{"compound": "Ge DB (Ge_2Si back-bonded) near SiO₂/relaxed Si₀.₂₅Ge₀.₇₅(001)", "system": "0.5 Å into the Si0.25Ge0.75 from interface 2, total charge 0, reaction: Ge• + HF → Ge-F + H", "method": "r2SCAN + harmonic transition-state theory", "remark": "one path at one site in one model; the released atom ends up bonded, not free; only H's modes are counted, with one too many at the saddle; no tunnelling; not checked against measurements", "forward H/D kinetic isotope effect at 125 °C": 1.7, "forward H/D kinetic isotope effect at 400 °C": 1.3, "H/D KIE for the reverse step at 125 °C": 0.8, "H/D KIE for the reverse step at 400 °C": 0.9}
{"compound": "an O vacancy near the interface of amorphous Al2O3 on SnO(001)", "system": "6.0 Å into the amorphous Al2O3 from interface 1, total charge 0, reaction: the O vacancy + H2 → 2 H on its cations", "method": "r2SCAN+rVV10 + harmonic transition-state theory", "remark": "one path at one site in one model; only H's modes are counted; no tunnelling; not checked against measurements", "forward H/D kinetic isotope effect at 125 °C": 1.5, "forward H/D kinetic isotope effect at 400 °C": 1.6, "H/D KIE for the reverse step at 125 °C": 1.4, "H/D KIE for the reverse step at 400 °C": 1.3}
{"compound": "regular O atom near the interface of SiO2 on 4H-SiC(1-100)", "system": "2.0 Å into the amorphous SiO2 from interface 1, total charge +1, reaction: among the atoms of H in a bond of the channel, a step that breaks C-H and forms O-H", "method": "r2SCAN + harmonic transition-state theory", "remark": "one path at one site in one model; a more direct path may be much lower; only H's modes are counted; no tunnelling; not checked against measurements", "forward H/D kinetic isotope effect at 125 °C": 3.1, "forward H/D kinetic isotope effect at 400 °C": 2.1}
{"compound": "arsenic dangling bond backed by two gallium atoms in the vicinity of the interface of Al₂O₃ with arsenic-terminated GaAs(001)", "system": "0.7 Å into the GaAs from interface 1, the upper As-terminated (001) face of GaAs against Al2O3, total charge 0, reaction: among the atoms of As-H + H2O, a step that breaks As-H and O-H and forms As-As, Al-O and H-H", "method": "r2SCAN + harmonic transition-state theory", "remark": "one path at one site in one model; a more direct path may be much lower; only H's modes are counted; no tunnelling; not checked against measurements", "forward H/D kinetic isotope effect at 125 °C": 3.9, "forward H/D kinetic isotope effect at 400 °C": 2.4, "H/D KIE for the reverse step at 125 °C": 2.4, "H/D KIE for the reverse step at 400 °C": 2.2}